DFT results

With HSE06, we obtain for interstitial H near the interface of amorphous Al2O3 on bixbyite In2O3(001) (0.9 Å into the bixbyite In2O3 from interface 1, bonded to 1 O at charge +1, bonded to 1 Al + 1 In at charge -1) (remark: one site in one model; a metastable level; this method missed its lab check) an ε(0/-1) relative to the valence band maximum of bixbyite In2O3 of 1.86 eV, a transition level below conduction band of bixbyite In2O3 (0/-1) of 0.74 eV, a thermodynamic transition level ε(0/-1) relative to the valence band maximum of amorphous Al2O3 of 2.03 eV and a thermodynamic transition level (0/-1), energy below the conduction band minimum of amorphous Al2O3 of 3.41 eV.